gas-phase dissociative ionization e⁻ + TiCpH → TiH + Cp⁺ + 2 e⁻ | PBE0-D3(BJ)//ωB97X-D3(BJ) (remark: not checked against measurements) | thermochemical threshold Eth(0 K): 12.51 eV
the gas-phase ion-pair formation e⁻ + Ga(GeH3)Cl2 → Ga(GeH3)Cl⁺ (rearranged) + Cl⁻ + e⁻ | ωB97M-V//ωB97X-D3(BJ) (remark: not checked against measurements) | thermochemical threshold Eth(0 K): 6.86 eV
gas-phase electron-impact dissociative ionization e + TiCl2(NH2)2 → TiCl2(NH2)⁺ + NH2 + 2e | ωB97M-V//ωB97X-D3(BJ) (remark: not checked against measurements) | thermochemical threshold Eth(0 K): 11.53 eV
the gas-phase ion-pair formation e⁻ + Si(nPr)(OMe)2 → Si(nPr)(OMe)⁺ + OCH3⁻ + e⁻ | B2GP-PLYP-D3(BJ)//ωB97X-D3(BJ) (remark: not checked against measurements) | thermochemical threshold Eth(0 K): 9.45 eV
the gas-phase dissociative electron attachment e⁻ + SnH3(OSiMe3) → SnH3⁻ + OSiMe3 | PBE0-D3(BJ)//ωB97X-D3(BJ) (remark: not checked against measurements) | thermochemical threshold Eth(0 K): 2.04 eV
the gas-phase dissociative ionization e⁻ + Ge(iPr)Cl3 → GeCl3 + iPr⁺ + 2 e⁻ | PBE0-D3(BJ)//ωB97X-D3(BJ) (remark: not checked against measurements) | thermochemical threshold Eth(0 K): 10.38 eV
gas-phase DI channel e⁻ + RuF(OH) → 2e⁻ + Ru(OH)⁺ + F | PBE0-D3(BJ)//ωB97X-D3(BJ) (remark: not checked against measurements) | thermochemical threshold Eth(0 K): 12.70 eV
electron-induced dipolar dissociation of gaseous Ru(O)H2 into H⁻ and Ru(O)H⁺ | ωB97M-V//ωB97X-D3(BJ) (remark: not checked against measurements; a ground state's spin is unsure) | thermochemical threshold Eth(0 K): 11.01 eV
gas-phase dissociative ionization e⁻ + nHexNH2 → CH3CH2CH2CH2CH2CHNH2⁺ + H + 2 e⁻, parent molecule: hexylamine | PBE0-D3(BJ)//ωB97X-D3(BJ) | thermochemical threshold Eth(0 K): 9.23 eV
gas-phase DI channel e⁻ + MnCl(CO)3 → 2e⁻ + Mn(CO)3⁺ + Cl | B2GP-PLYP-D3(BJ)//ωB97X-D3(BJ) (remark: not checked against measurements) | thermochemical threshold Eth(0 K): 11.41 eV
electron-induced dipolar dissociation of gaseous SiFClBrI into Cl⁻ and SiFBrI⁺ | CCSD(T)//ωB97X-D3(BJ) (remark: not checked against measurements) | thermochemical threshold Eth(0 K): 8.77 eV
dissociative attachment process e + PFCl2 → Cl⁻ + PFCl in the gas phase | r²SCAN-D4//ωB97X-D3(BJ) (remark: not checked against measurements) | thermochemical threshold Eth(0 K): -0.12 eV